Simulation summary

r²SCAN-D4//ωB97X-D3(BJ) run on the gas-phase addition MoO2Br2 + SiCl(CH3)3 → MoO(Si(CH3)3(O))Br2Cl (remark: not checked against measurements) finished: ΔH_rxn at 298 K = -33.7 kJ/mol
DFT-r2SCAN run on amorphous In-Ga oxide (In:Ga = 1:2), O atom (bonded to 2 In and 1 Ga; to 3 In and 1 Ga without the defect; 1.56 Å from the defect) at interstitial H (charge -1; as a hydroxyl; nearest metals In at 2.5 Å, In at 2.5 Å, In at 2.5 Å, Ga at 2.9 Å and Ga at 3.1 Å) (remark: such values missed their lab check; a learned potential made the glass; metals trap two of the electrons, and in HSE06 such forms are almost never as stable as charge +1; includes a lasting rearrangement of the glass) finished: C_Q(¹⁷O) = 3.92 MHz, asymmetry parameter of the nuclear quadrupole interaction = 0.18
harmonic transition-state theory on r²SCAN+rVV10//rev-vdW-DF2 run on reaction Cu(dmap)* + H* → Cu* + Hdmap* on Al/Cu-terminated η2-CuAl(001) (axes b < c < a), Hdmap: 1-dimethylamino-2-propanol, dmap: 1-dimethylamino-2-propoxide (remark: the same calculation in rev-vdW-DF2 missed its lab check on barriers; the saddle is only one stage's, and another may be higher; DFT didn't follow the whole path) finished: log10 of the forward rate constant in s⁻¹ at 200 °C, per site at unit coverages = -11.3, log10 of the forward rate constant in s⁻¹ at 300 °C, per site at unit coverages = -7.0, log10 of the forward rate constant in s⁻¹ at 400 °C, per site at unit coverages = -4.1, log10 k_b (s⁻¹ per site, unit coverages) at 300 °C = 5.6
PBE0-D3(BJ)//ωB97X-D3(BJ) run on gas-phase ion-pair formation e⁻ + SeMe(OSiMe3) → Se(OSiMe3)⁻ + CH3⁺ + e⁻ (remark: not checked against measurements) finished: 0 K thermochemical threshold energy = 10.60 eV
TASK run on arsenic vacancy (V_As) close to the interface of indium-terminated InAs(001) with HfO₂, interface 1, upper (001) surface of InAs, cation-terminated, adjoining HfO₂: site 8.1 Å within InAs, bonded to 4 In (remark: one site in one model; a metastable level in HSE06; the same calculation in HSE06 missed its lab check) finished: Fermi level position above the InAs VBM where the stable charge state changes between +3 and +2 = 0.06 eV, Fermi level position above the InAs VBM where the stable charge state changes between 0 and -1 = 0.36 eV
DFT-r2SCAN run on 4H-SiC (space group P63mc), Ge on Si's site next to Ti on Si's site, on the hexagonal site of Si and the quasi-cubic site of Si, net spin 0 μB at charge 0 and 1 μB at charge -1 (remark: the pair isn't bound at some charges; one charge would lose its carrier to a band; such barriers missed their lab check, and real ones can be far lower) finished: classical barrier for electron capture at charge state 0 (configuration-coordinate diagram) = 0.16 eV, Marcus barrier height for electron trapping at the defect with charge 0 = 0.16 eV
DFT-r2SCAN run on ZnGaInO₄, O knock-on, layered, Ga/Zn-ordered structure, axes b < a < c, bonded to 2 Ga and 2 Zn, 182-atom cell at 0 K, kicked about 3° off [010], 33° from pointing at a bonded neighbour, on a line that passes 0.2 Å from the O atom 3.3 Å ahead, one trajectory after a recoil of 17.2 eV (remark: not checked against measurements; may be off, as a trajectory didn't conserve energy well; may depend on the k-points and the cell's size) finished: trajectory's peak potential energy above that of the defect-free crystal = 13.26 eV
DFT-HSE06 run on monoclinic ZrO2 (space group P21/c), Si on Zr's site next to Si on Zr's site, in its lowest form at each charge (remark: the supercell may bias an open shell's anisotropy; not checked against measurements) finished: change in defect formation energy at -1.5% volumetric strain under hydrostatic deformation, charge state +1, Fermi level at the VBM = -136 meV, change in defect formation energy at +1.5% volumetric strain under hydrostatic deformation, charge state +1, Fermi level at the VBM = 106 meV, strain-induced shift in formation energy under -2% in-plane biaxial strain on (001), q = +1, E_F = E_VBM = -856 meV, strain-induced shift in formation energy under +2% in-plane biaxial strain on (001), q = +1, E_F = E_VBM = 392 meV, change in defect formation energy at -1% strain under uniaxial stress along [100], charge state +1, Fermi level at the VBM = -132 meV, change in defect formation energy at +1% strain under uniaxial stress along [100], charge state +1, Fermi level at the VBM = 128 meV